| crystal | space group | theory | result |
|---|---|---|---|
| SrP3 | C2/m | Boltzmann equation in r²SCAN | wave-like tunneling fraction of the lattice thermal conductivity at 300 K from the Boltzmann transport equation with r2SCAN 5.53 %; max/min LTC anisotropy at 300 K (DFT-r2SCAN + BTE) 1.39; minimum principal component of κ$_{ph}$(300 K) from the BTE at the r²SCAN level 2.30 W/m·K; ⟨Γ/ω⟩ (phonon BTE, r2SCAN, 300 K) 1.43 %; average lattice thermal conductivity at 300 K from the Boltzmann transport equation with r2SCAN 2.76 W/m·K |
| rhombohedral Rh$_{2}$S$_{3}$Sn$_{3}$ | R$\bar{3}$ | Boltzmann equation in r²SCAN | wave-like tunneling fraction of the lattice thermal conductivity at 300 K from the Boltzmann transport equation with r2SCAN 2.00 %; max/min LTC anisotropy at 300 K (DFT-r2SCAN + BTE) 1.13; minimum principal component of κ$_{ph}$(300 K) from the BTE at the r²SCAN level 8.40 W/m·K; ⟨Γ/ω⟩ (phonon BTE, r2SCAN, 300 K) 0.70 %; average lattice thermal conductivity at 300 K from the Boltzmann transport equation with r2SCAN 8.77 W/m·K |
| monoclinic Se$_{2}$TeZn$_{3}$ | Cc | Boltzmann equation in r²SCAN+rVV10 | wave-like tunneling fraction of the lattice thermal conductivity at 300 K from the Boltzmann transport equation with r2SCAN 1.73 %; max/min LTC anisotropy at 300 K (DFT-r2SCAN + BTE) 1.15; minimum principal component of κ$_{ph}$(300 K) from the BTE at the r²SCAN level 10.34 W/m·K; ⟨Γ/ω⟩ (phonon BTE, r2SCAN, 300 K) 1.02 %; average lattice thermal conductivity at 300 K from the Boltzmann transport equation with r2SCAN 11.22 W/m·K |
| monoclinic scandium dioxide (ScO$_{2}$) | C2/m | Boltzmann equation in r²SCAN | wave-like tunneling fraction of the lattice thermal conductivity at 300 K from the Boltzmann transport equation with r2SCAN 1.03 %; max/min LTC anisotropy at 300 K (DFT-r2SCAN + BTE) 1.18; minimum principal component of κ$_{ph}$(300 K) from the BTE at the r²SCAN level 22.35 W/m·K; ⟨Γ/ω⟩ (phonon BTE, r2SCAN, 300 K) 0.84 %; lattice thermal conductivity (κ$_{xx}$ + κ$_{yy}$ + κ$_{zz}$)/3 at 300 K in r2SCAN 24.4 W/m·K |